formula, space group, case, method, remark, result, measured
BaS2, Immm, +3.6% biaxial strain in the (010) plane, HSE, -, cell parameter a 5.585 Å; b lattice parameter 5.463 Å; lattice constant c 6.263 Å; crystallographic density Dx 3.501 g/cm^3; nearest-neighbor distance averaged over all atoms 2.474 Å; shortest S–neighbor distance in the first coordination shell 2.089 Å, "unstrained BaS2 (YbS2 type, C2/c): density = 3.84 g/cm³ (single crystal, X-ray density, X-ray diffraction)"
rutile-type iridium dioxide, -, -, HSE, -, D(E) averaged from about 0.2 eV below to about 0.2 eV above EF 0.375 states/eV per atom, -
HfTaPt10, C2/m, -, r2SCAN+rVV10, -, D(E) averaged from about 0.4 eV below to about 0.4 eV above EF 0.703 states/eV per atom, -
Hf2Se3Te, P3m1, -, HSE06+D3(BJ), -, computed band-gap energy 0.00 eV, -
Lu2AsO2, I4/mmm, -, HSE, -, computed band-gap energy 0.00 eV, -
rhombohedral PbIn₂CaBr₆, R3, "+3% uniaxial strain along [0001], other dimensions held", sX-LDA, -, computed band-gap energy 3.44 eV, -
orthorhombic InKSe, Cmcm, on the lattice of KAuSe, r²SCAN, without LO-TO splitting, ω_max(Γ) 228 cm^-1, -
cubic SnFeRuZr, F-43m, +2.4% uniaxial strain along [110], rMS-RPBEl, -, computed smallest direct gap 0.261 eV, -